Computed values

[hybrid DFT (HSE06)] CaAgIrF6 (P-31c, #163): computed lowest direct bandgap = 3.91 eV, computed fundamental gap including spin–orbit effects = 3.53 eV, computed direct gap Eg,dir with spin-orbit coupling included = 3.53 eV
[hybrid DFT (HSE06)] quadruple perovskite BiMn7O12 (C2/m, #12): computed lowest direct bandgap = 0.75 eV
[hybrid DFT (HSE06)] VHBrCl6 (P1, #1): computed lowest direct bandgap = 2.41 eV
[hybrid DFT (HSE06)] Na2LaAcS4 (P2/m, #10): computed lowest direct bandgap = 3.48 eV, computed fundamental gap including spin–orbit effects = 3.41 eV, computed direct gap Eg,dir with spin-orbit coupling included = 3.46 eV
[DFT (r2SCAN)] LiPdF4 (P21/c): computed lowest direct bandgap = 1.20 eV
[DFT (r2SCAN)] RbLi3(NO3)4 (R32, #155): computed lowest direct bandgap = 3.24 eV
[hybrid DFT (HSE06)] MoP5O15 (P21/m, #11): computed lowest direct bandgap = 1.03 eV
[r²SCAN+rVV10] C10H11NO2S (P-1, #2): computed lowest direct bandgap = 3.59 eV